At the a hydrogen-like model (on r2SCAN's band mass) level, the H(i) defect in K2Sn3O7 (space group Pnma) (remark: a hydrogen-like estimate) shows an interstitial H donor level below the CBM (HSE06) of 0.06 eV and a distance of the deepest charge transition level from the closer band edge, calculated with HSE06 of 0.06 eV.

At the the study of a defect in HSE06 (with r2SCAN's lattice and size correction) level, interstitial H in GaVO4 (space group P3121) shows an interstitial H donor level below the CBM (HSE06) of 2.11 eV, a distance of the deepest charge transition level from the closer band edge, calculated with HSE06 of 2.11 eV and a HSE06 formation energy of H_i⁺ at the VBM (H2 gas reference) of -2.67 eV.

At the the study of a defect in HSE06 (with r2SCAN+rVV10's lattice and size correction) level, interstitial H in MgPdO3 (space group R-3) shows an interstitial H donor level below the CBM (HSE06) of 1.63 eV, a distance of the deepest charge transition level from the closer band edge, calculated with HSE06 of 1.63 eV and a HSE06 formation energy of H_i⁺ at the VBM (H2 gas reference) of -1.46 eV.

At the the study of a defect in HSE06 (with r2SCAN+rVV10's lattice and size correction) level, the H(i) defect in Ge2ON2 (space group Imm2) shows an interstitial H donor level below the CBM (HSE06) of 0.55 eV, a defect acceptor ionization energy EA − EV calculated with HSE06 of 3.83 eV, a distance of the deepest charge transition level from the closer band edge, calculated with HSE06 of 0.55 eV and a HSE06 formation energy of H_i⁺ at the VBM (H2 gas reference) of -1.82 eV.